- tetragonal Cd2GeTe4 [I-4, tetragonal]: DD-RSH-CAM with spin-orbit coupling computed excess of the least direct gap over the band gap by DD-RSH-CAM 0.00 eV
- Ir2Cu [P-3m1], (01-13) surface: r2SCAN work function 4.8 eV
- Ba2YCu2CoO7 [Pmmm], (103) surface: r2SCAN surface energy 0.9 J/m2
- orthorhombic CuNa3Te2 [Pnma, orthorhombic]: Boltzmann equation in r2SCAN+rVV10 share of the lattice thermal conductivity that is tunnelling between modes at 300 K by the Boltzmann equation in r2SCAN 16.00 %, ratio of the best direction's lattice thermal conductivity to the worst's at 300 K by the Boltzmann equation in r2SCAN 2.42, lattice thermal conductivity in its worst direction at 300 K by the Boltzmann equation in r2SCAN 0.56 W/(m K), mean width of the phonons, as a share of their frequency, at 300 K by the Boltzmann equation in r2SCAN 4.40 %, mean lattice thermal conductivity at 300 K by the Boltzmann equation in r2SCAN 0.90 W/(m K)